Computed values

| Compound | Case | Theory | Remark | Segregation energy from substitutional solution in bulk molybdenum (negative when the solute is bound) [eV] |
|---|---|---|---|---|
| Si at the Σ13 (510)[001] symmetric tilt grain boundary in bcc Mo | substituting for Mo 2.2 Å from the boundary plane, one solute atom per 0.76 nm² | DFT-r2SCAN | this method missed its lab check | -0.36 |